First-principles data

compound	system	functional	remark	result
OH-functionalized amorphous SiO2 at 4.1 OH/nm²	etch step (*O)2SiF2 + FNO(g) → (*O)SiF3 + *ONO (FNO breaking the Si-O back bond; once the site has reacted with 1 HF), at the Si that starts bonded to F at 1.57, F at 1.58, O at 1.60 and O at 1.61 Å, whose 1.61 Å bond breaks, 1.45 nm² cell	HSE06-D3(BJ)//r2SCAN+rVV10 with a CCSD(T) cluster correction	not checked against measurements; one patch of a glass that a learned potential made; one site of one small amorphous model; the surface is metastable, as it has a lower form	adsorption energy E_ads before reaction (negative = exothermic) -0.46 eV; energy of reaction (infinitely separated reactants to product) -0.43 eV
H-ended Si(111), one H bonded to each top-layer Si atom	reaction Si-H* + MoO2Cl2 → Si-MoO2Cl* + HCl (ligand exchange on a hydrogen-ended surface), 1.15 nm² cell	HSE06-D3(BJ)//r2SCAN+rVV10 with a ωB97M-V cluster correction	not checked against measurements	E_ads before reaction (negative = bound) -0.44 eV; energy of reaction between isolated reactants and isolated products 0.39 eV; energy of reaction from isolated reactants to adsorbed products, before any product desorbs 0.17 eV; energy required to desorb the gaseous product 0.22 eV